1. CsRbAuP (space group No. 40): PET-MAD-S 1.6 (machine-learned potential) formation energy per atom -0.6 eV atom⁻¹
2. TiRhPtIn (space group No. 119): vdW-DF3-opt2 (remark: doubtful: it includes the strain energy of another functional's geometry) formation energy per atom -0.7 eV atom⁻¹